| crystal | symmetry | functional | result |
|---|---|---|---|
| FeNi12Zn3 | P4/mmm | DFT (r2SCAN) | average partial charge on iron by Bader partitioning 0.53 e; average partial charge on nickel by Bader partitioning -0.12 e; average partial charge on zinc by Bader partitioning 0.31 e |
| TiV5Ru6 | Immm | DFT (r2SCAN) | average partial charge on titanium by Bader partitioning 1.45 e; average partial charge on vanadium by Bader partitioning 1.11 e; average partial charge on ruthenium by Bader partitioning -1.16 e |
| C16H12N2O5 | P-1 | r2SCAN+rVV10 | average partial charge on carbon by Bader partitioning 0.22 e; average partial charge on hydrogen by Bader partitioning 0.17 e; average partial charge on oxygen by Bader partitioning -0.91 e; average partial charge on nitrogen by Bader partitioning -0.50 e |
| Ba2Au6AlSi | Immm | DFT (r2SCAN) | average partial charge on barium by Bader partitioning 1.42 e; average partial charge on gold by Bader partitioning -0.95 e; average partial charge on aluminum by Bader partitioning 1.92 e; average partial charge on silicon by Bader partitioning 0.96 e |
| Rh4B3 | R-3m | DFT (r2SCAN) | average partial charge on rhodium by Bader partitioning -0.12 e; average partial charge on boron by Bader partitioning 0.16 e |
| LaScCu2Si2 | P-3m1 | DFT (r2SCAN) | average partial charge on lanthanum by Bader partitioning 1.48 e; average partial charge on scandium by Bader partitioning 1.58 e; average partial charge on copper by Bader partitioning -0.55 e; average partial charge on silicon by Bader partitioning -0.98 e |
| Y2Pd12Ga7 | P-3 | DFT (r2SCAN) | average partial charge on yttrium by Bader partitioning 1.81 e; average partial charge on palladium by Bader partitioning -0.53 e; average partial charge on gallium by Bader partitioning 0.40 e |
| CaMn4Si5O15 | P-1 | r2SCAN+U | average partial charge on calcium by Bader partitioning 1.64 e; average partial charge on manganese by Bader partitioning 1.57 e; average partial charge on silicon by Bader partitioning 3.32 e; average partial charge on oxygen by Bader partitioning -1.64 e |
| Sn3(PO4)F3 | R3 | DFT (r2SCAN) | average partial charge on tin by Bader partitioning 1.55 e; average partial charge on phosphorus by Bader partitioning 3.87 e; average partial charge on oxygen by Bader partitioning -1.53 e; average partial charge on fluorine by Bader partitioning -0.80 e |
| Cs2Pb2(CO3)3 | I213 | DFT (r2SCAN) | average partial charge on cesium by Bader partitioning 0.90 e; average partial charge on lead by Bader partitioning 1.52 e; average partial charge on carbon by Bader partitioning 2.31 e; average partial charge on oxygen by Bader partitioning -1.31 e |
| Hf4Zr5 | I4/mmm | DFT (r2SCAN) | average partial charge on hafnium by Bader partitioning -0.34 e; average partial charge on zirconium by Bader partitioning 0.27 e |
| Rb2PbZnI6 | R3 | r2SCAN+rVV10 | average partial charge on rubidium by Bader partitioning 0.85 e; average partial charge on lead by Bader partitioning 0.95 e; average partial charge on zinc by Bader partitioning 0.82 e; average partial charge on iodine by Bader partitioning -0.58 e |
| K2RhBr5 | Cmcm | r2SCAN+rVV10 | average partial charge on potassium by Bader partitioning 0.86 e; average partial charge on rhodium by Bader partitioning 0.71 e; average partial charge on bromine by Bader partitioning -0.48 e |
| SrMg2Ga4 | Immm | DFT (r2SCAN) | average partial charge on strontium by Bader partitioning 1.34 e; average partial charge on magnesium by Bader partitioning 1.47 e; average partial charge on gallium by Bader partitioning -1.07 e |
| Ba2Pd3In | R-3m | DFT (r2SCAN) | average partial charge on barium by Bader partitioning 1.13 e; average partial charge on palladium by Bader partitioning -0.75 e; average partial charge on indium by Bader partitioning -0.02 e |
| elpasolite Cs2NaUCl6 | - | r2SCAN+U | average partial charge on cesium by Bader partitioning 0.90 e; average partial charge on sodium by Bader partitioning 0.88 e; average partial charge on uranium by Bader partitioning 2.11 e; average partial charge on chlorine by Bader partitioning -0.80 e |
| Y2TiNbSi2 | P-4m2 | DFT (r2SCAN) | average partial charge on yttrium by Bader partitioning 1.53 e; average partial charge on titanium by Bader partitioning 1.04 e; average partial charge on niobium by Bader partitioning 0.13 e; average partial charge on silicon by Bader partitioning -2.12 e |
| La5Si3O13 | P63/m | DFT (r2SCAN) | average partial charge on lanthanum by Bader partitioning 2.12 e; average partial charge on silicon by Bader partitioning 3.30 e; average partial charge on oxygen by Bader partitioning -1.58 e |
| La3TlC | Pm-3m | DFT (r2SCAN) | average partial charge on lanthanum by Bader partitioning 1.34 e; average partial charge on thallium by Bader partitioning -2.02 e; average partial charge on carbon by Bader partitioning -2.01 e |
| Ag2Au8Al | C2/m | DFT (r2SCAN) | average partial charge on silver by Bader partitioning 0.25 e; average partial charge on gold by Bader partitioning -0.28 e; average partial charge on aluminum by Bader partitioning 1.77 e |
| CdAl2TeO6 | C2/c | DFT (r2SCAN) | average partial charge on cadmium by Bader partitioning 1.36 e; average partial charge on aluminum by Bader partitioning 2.57 e; average partial charge on tellurium by Bader partitioning 2.44 e; average partial charge on oxygen by Bader partitioning -1.49 e |
| YSc6Zr | P-6m2 | DFT (r2SCAN) | average partial charge on yttrium by Bader partitioning -0.16 e; average partial charge on scandium by Bader partitioning 0.59 e; average partial charge on zirconium by Bader partitioning -3.12 e |
| CaSi3 | I4/mmm | DFT (r2SCAN) | average partial charge on calcium by Bader partitioning 1.35 e; average partial charge on silicon by Bader partitioning -0.45 e |
| CoPdAl2 | P4/mmm | DFT (r2SCAN) | average partial charge on cobalt by Bader partitioning -2.04 e; average partial charge on palladium by Bader partitioning -1.70 e; average partial charge on aluminum by Bader partitioning 1.87 e |
| SrAgAs | P63/mmc | DFT (r2SCAN) | average partial charge on strontium by Bader partitioning 1.45 e; average partial charge on silver by Bader partitioning -0.26 e; average partial charge on arsenic by Bader partitioning -1.19 e |
| Ca3Cu2In7 | R-3m | DFT (r2SCAN) | average partial charge on calcium by Bader partitioning 1.35 e; average partial charge on copper by Bader partitioning -0.42 e; average partial charge on indium by Bader partitioning -0.46 e |
| V3SCl7 | Cm | r2SCAN+U+rVV10 | average partial charge on vanadium by Bader partitioning 1.72 e; average partial charge on sulfur by Bader partitioning -0.89 e; average partial charge on chlorine by Bader partitioning -0.61 e |
| SrAu2GaSn | I-4m2 | DFT (r2SCAN) | average partial charge on strontium by Bader partitioning 1.46 e; average partial charge on gold by Bader partitioning -1.07 e; average partial charge on gallium by Bader partitioning 0.29 e; average partial charge on tin by Bader partitioning 0.39 e |
| Fr2AgBi | Cmcm | r2SCAN+rVV10 | average partial charge on francium by Bader partitioning 0.67 e; average partial charge on silver by Bader partitioning -0.35 e; average partial charge on bismuth by Bader partitioning -0.98 e |
| HfNi4As2 | P42/mnm | DFT (r2SCAN) | average partial charge on hafnium by Bader partitioning 1.76 e; average partial charge on nickel by Bader partitioning -0.07 e; average partial charge on arsenic by Bader partitioning -0.74 e |
| NaScSnBr6 | P-31c | r2SCAN+rVV10 | average partial charge on sodium by Bader partitioning 0.87 e; average partial charge on scandium by Bader partitioning 1.92 e; average partial charge on tin by Bader partitioning 1.26 e; average partial charge on bromine by Bader partitioning -0.68 e |
| Ga8Al3 | C2/m | DFT (r2SCAN) | average partial charge on gallium by Bader partitioning -0.23 e; average partial charge on aluminum by Bader partitioning 0.62 e |